When Si on C's site next to Ti on Si's site in 4H-SiC (space group P63mc) (4H polytype, charge +3, spin 1/2, on the quasi-cubic site of C and the quasi-cubic site of Si, about Cs symmetry, nucleus: Si with 3 C at 1.87 to 1.91 Å, 2.65 Å from the atom with the most spin, mean of 2 alike) is calculated with PBEsol on HSE06 geometries (remark: the ground state is unsure; the isotropic part lacks core polarization), the ²⁹Si isotropic hyperfine coupling constant is -50.3 MHz and the anisotropic HF interaction constant b for ²⁹Si (defined by A∥ = a + 2b) is -12.9 MHz.

We ran r2SCAN on HSE06 geometries on Au on Si's site next to Ge on Si's site in diamond cubic Si (space group Fd-3m) (charge +1, spin 1, about Cs symmetry, nucleus: Si with 3 Si at 2.34 to 2.36 Å and 1 Au at 2.43 Å, 2.43 Å from the atom with the most spin) (remark: the ground state is unsure; the isotropic part lacks core polarization) and found that its ²⁹Si isotropic hyperfine coupling constant is -46.4 MHz and its anisotropic HF interaction constant b for ²⁹Si (defined by A∥ = a + 2b) is -15.4 MHz.